DFT results

formula & space group & theory & formation energy [eV/atom] \\
\hline
Sr2CdSiF2 & P63/mmc & DFT-r2SCAN & -2.24 \\
Ge2Si2O7 & P21 & DFT-r2SCAN & -2.32 \\
Nb7C3 & P63 & DFT-r2SCAN & -0.46 \\
Ca$_4$SbTe$_3$ & No. 221 & DFT-r2SCAN & -1.61 \\